DD-PBE0 on HSE06 geometries predicts that the complex formed by interstitial C and a substitutional Ge dopant in Si (charge +1, spin 1/2, about Cs symmetry, nucleus: Si with 4 Si at 2.34 to 2.36 Å, 3.28 Å from the atom with the most spin, mean of 2 alike) (remark: sensitive to the k-mesh; rough, as it's sensitive to the k-mesh; the isotropic part lacks core polarization) has an isotropic ²⁹Si hyperfine coupling a of -22.7 MHz and an axial ²⁹Si hyperfine coupling b (A∥ = a + 2b) of -5.02 MHz.